DFT results

We ran PBEsol on a (001) slab of CrB (chromium monoboride) (space group Cmcm) (21.7 Å film) and found that its electronic DOS in a window of about ±0.2 eV centered on the Fermi energy is 0.700 states/eV per atom and its spin polarization near the Fermi level is 4.41 %.